With r2SCAN meta-GGA, we obtain for NbC (niobium carbide) [Fm-3m] (on the lattice of ZrC) a mean nearest-neighbor separation of 2.357 Å and a mean Nb-site bond distance (CN = 6) of 2.357 Å.
With DFT (PBEsol), we obtain for Mn2Zn2N [Cmmm] (on the lattice of Mn2Co2N) a mean nearest-neighbor separation of 1.885 Å and a mean first-shell distance at the Zn site of 1.940 Å.
With DFT (PBE), we obtain for Be<sub>3</sub>Zn<sub>3</sub>S<sub>4</sub>Se<sub>2</sub> [Cm] (+1% uniaxial strain along [001], other dimensions held) a mean nearest-neighbor separation of 2.198 Å, a min. S–1NN distance of 2.103 Å and a longest S bond length in the first coordination shell of 2.393 Å.
Calculations on a sheet of MgZnBr4 with DFT (PBEsol) yield a mean nearest-neighbor separation of 2.621 Å, a vertical distance between the top and bottom atoms of 3.001 Å, a unit-cell parameter a of 3.762 Å, a lattice constant b of 6.521 Å and a mean Zn-site bond distance (CN = 6) of 2.614 Å.
With DFT (PBEsol), we obtain for an ultrathin sheet of SnO (tin oxide) (+1% uniaxial strain along a shortest lattice vector) a mean nearest-neighbor separation of 2.222 Å, a vertical distance between the top and bottom atoms of 2.356 Å, a min. O–1NN distance of 2.222 Å, a longest O bond length in the first coordination shell of 2.232 Å and an in-plane lateral strain of -1.090 %.
Calculations on InAlO<sub>3</sub> (indium aluminum oxide) [R3c] (+2% uniaxial strain along [1-100], other dimensions held) with DFT (PBEsol) yield a mean nearest-neighbor separation of 1.948 Å, a min. Al–1NN distance of 1.899 Å and a longest Al bond length in the first coordination shell of 2.022 Å.
With DFT (PBEsol), we obtain for NaTiO<sub>2</sub> (sodium titanium oxide) [R-3m] (on the lattice of NaScO2) a mean nearest-neighbor separation of 2.193 Å and a mean Ti-site bond distance (CN = 6) of 2.107 Å.
Calculations on ordered AlAs<sub>0.5</sub>Sb<sub>0.5</sub> [R3m] (+2% uniaxial strain along [11-20], other dimensions held) with r2SCAN meta-GGA yield a mean nearest-neighbor separation of 2.527 Å, a min. Al–1NN distance of 2.473 Å and a longest Al bond length in the first coordination shell of 2.677 Å.